r2SCAN predicts that Sr(HF2)2 (space group Fddd) has an avg. Bader vol. (Sr) of 16.3 Å^3, an avg. Bader vol. (H) of 0.9 Å^3 and an avg. Bader vol. (F) of 17.0 Å^3.